Simulation summary

When CuK2Te4Zn (I-4m2) is calculated with r²SCAN, the B_0 is 26 GPa.
When As3KNi2Sn5 (R3m) is calculated with r²SCAN, the mass density is 6.16 g/cc, the cohesive energy per atom is 3.35 eV atom⁻¹ and the electronic DOS g(E_F) is 0.356 per eV per atom.
When Ca3Mg5O16Si4 (Pm) is calculated with r²SCAN, the cell volume per atom is 11.7 Å^3/atom.
We ran r²SCAN on O7P2Te (P21) and found that its mass density is 3.22 g/cc, its decomposition energy (negative if stable) is -16 meV atom⁻¹ and its cohesive energy per atom is 4.79 eV atom⁻¹.
We ran PBE on lithium iodide (Fddd) and found that its heat of formation is -1.21 eV atom⁻¹. When LiI (NaCl type, Fm-3m) is measured, the formation enthalpy is -271.1 kJ/mol (298 K).
When Rb2LiGdBr6 (Fm-3m) is calculated with PBE, the cell volume per atom is 34.6 Å^3/atom.
When HfSSe2Sn (Pmn21) is calculated with HSE06+D3, the cell volume per atom is 24.2 Å^3/atom.
When GaNi8V (P4/m) is calculated with r2SCAN+rVV10, the magnetic moment is 0.00 Bohr magnetons per atom.